{"compound": "C4H4O2", "space_group": "P-1", "system": "at 4 GPa", "method": "MN15-L", "calculated E_gap [eV]": 4.3}